r2SCAN meta-GGA run on CaBrCl (space group P2/m), (110) surface, 10.6 Å film finished: average nearest-neighbor distance ⟨d_NN⟩ = 2.753 Å, height difference between the highest and lowest nuclei in the film = 9.269 Å, smallest interatomic separation = 2.652 Å
PET-MAD-S 1.6+D3(BJ) (machine-learned potential) run on monoclinic lithium silver indium sulfide (LiAgIn2S4) (space group C2) finished: V/N = 23.2 A^3/atom